{"compound": "Cs3CrF5 (cesium chromium fluoride)", "space_group": "P4/mbm", "method": "r2SCAN+U", "formation energy [eV per atom]": -2.89}